Simulation summary

alpha-quartz SiO2, Fe-on-Si substitution, charge 0, spin 2, about C2 symmetry, nucleus: O with 1 Si at 1.62 Å and 1 Fe at 1.74 Å, 1.74 Å from the atom with the most spin, mean of 2 alike by PBEsol on HSE06 geometries → isotropic hyperfine parameter a for ¹⁷O -17.0 MHz, anisotropic ¹⁷O hyperfine coupling constant b (A∥ = a + 2b) 3.81 MHz, ¹⁷O quadrupole coupling constant -4.17 MHz, N↑ − N↓ in the atom's Voronoi cell 0.182 electrons